DFT results

CsBa2O6At (space group R-3), on the lattice of RbBa2O6At by r2SCAN meta-GGA => mean nearest-neighbor separation 2.186 Å, average distance from the Cs site to its 6 nearest neighbors 2.778 Å
ZnCdSe2 (space group P-4m2) by DFT (PBEsol) => highest Γ-point phonon frequency of the simulation cell 201.2 cm⁻¹, formation energy referenced to the F-43m phases of ZnSe and CdSe 13.14 meV atom⁻¹